three-coordinated Ge defect (2 × Ge, 1 × O neighbors) near the interface of Ge(001) with GeO2, 0.9 Å into the Ge from interface 1, total charge 0, reaction: Ge• + HF → Ge-F + H | RPBE (remark: one path at one site in one model; an end point may not be fully relaxed; the path dips below its end; not checked against measurements) | FS energy referenced to the separated reactants, neutral dangling bond and gas-phase HF 2.07 eV